First-principles data

r²SCAN+rVV10 run on potassium azide (KN3) (R-3m) finished: formation energy = -0.2 eV/atom; vs measured: KN3 (I4/mcm): formation enthalpy = -1.4 kJ/mol (298 K)